Calculated properties

Q: What does CCSD(T)//ωB97X-D3(BJ) give for dissociative electron attachment to gas-phase WOCl4(AsH3) producing WOCl4⁻ and AsH3 (remark: not checked against measurements; some of this molecule's thresholds have a large triples correction)?
A: The thermochemical threshold E_th(0 K) is -3.39 eV.

Task: estimate the CCSD(T)//ωB97X-D3(BJ) result for the gas-phase dissociative electron attachment e⁻ + Sb(OEt)3 → Sb(OEt)2⁻ + OEt (remark: not checked against measurements; a structure keeps a stray imaginary mode).
Answer: thermochemical threshold E_th(0 K) 2.11 eV

Task: estimate the B2GP-PLYP-D3(BJ)//ωB97X-D3(BJ) result for the gas-phase dissociative ionization e⁻ + MgCp(SiH3) → MgCp + SiH3⁺ + 2 e⁻ (remark: not checked against measurements).
Answer: thermochemical threshold E_th(0 K) 10.60 eV

Task: estimate the r²SCAN-D4//ωB97X-D3(BJ) result for the gas-phase ion-pair formation e⁻ + TiCl3(hmds) → TiCl2(hmds)⁺ (rearranged) + Cl⁻ + e⁻ (hmds: bis(trimethylsilyl)amido) (remark: not checked against measurements).
Answer: thermochemical threshold E_th(0 K) 6.92 eV

Q: What does CCSD(T)//ωB97X-D3(BJ) give for the gas-phase dissociative ionization e⁻ + BMe2(OPh) → BMe(OPh)⁺ + CH3 + 2 e⁻ (remark: not checked against measurements)?
A: The thermochemical threshold E_th(0 K) is 10.18 eV.

Q: What does B2GP-PLYP-D3(BJ)//ωB97X-D3(BJ) give for the gas-phase dissociative electron attachment e⁻ + Zr(OMe)4(SMe2) → Zr(OMe)3(SMe2) + OCH3⁻ (remark: not checked against measurements)?
A: The thermochemical threshold E_th(0 K) is 3.41 eV.

Task: estimate the ωB97M-V//ωB97X-D3(BJ) result for the gas-phase dissociative electron attachment e⁻ + PdCl2(tmeda) → PdCl2⁻ + tmeda (tmeda: tetramethylethylenediamine) (remark: not checked against measurements).
Answer: thermochemical threshold E_th(0 K) -1.04 eV

Task: estimate the PBE0-D3(BJ)//ωB97X-D3(BJ) result for the gas-phase ion-pair formation e⁻ + Hf(iPr)(NMe2)3 → Hf(iPr)(NMe2)2⁺ (rearranged) + NMe2⁻ + e⁻ (remark: not checked against measurements).
Answer: thermochemical threshold E_th(0 K) 8.93 eV